Computed values

GGA-PBEsol run on Cs2CuAuI6 (space group I4/mmm) finished: C13 = 4.79 GPa, C33 = 26.66 GPa, C44 = 3.58 GPa, Poisson's ratio (Voigt–Reuss–Hill average) = 0.299, longitudinal acoustic velocity (polycrystalline average) = 1.998 km s⁻¹, transverse elastic wave velocity in the polycrystal = 1.069 km s⁻¹
r²SCAN run on YScC (space group P2/m) (remark: without LO-TO splitting) finished: highest optical phonon frequency at Γ = 544 1/cm
r²SCAN run on AgBiSF2 (space group Cmcm) finished: mh* (harmonic average over directions) = 1.539 m_e
HSE run on C2Si3Ge5 (space group R3m) finished: formation enthalpy = 0.49 eV/atom
r²SCAN run on IrCu2 (space group P-3m1) finished: mass per unit volume = 13.96 g cm⁻³, mean nearest-neighbour distance = 2.549 Å, length of lattice vector a = 2.639 Å, c-axis lattice parameter = 6.294 Å, average nearest-neighbor distance at the 12-coordinate Ir site = 2.638 Å
GGA-PBEsol run on Zn3CdSe4 (space group P-43m) finished: directionally averaged lattice thermal conductivity κL at 300 K = 8.008 W/(m K), direction-averaged lattice contribution to the thermal conductivity at 300 K with every element isotopically pure = 8.209 W/(m K)
r²SCAN run on pseudocubic Si3P4 (space group P-43m) finished: conduction-band effective mass = 0.38 m_e
MS1 run on CaSn2O5 (space group C2/c) finished: formation enthalpy = -2.03 eV/atom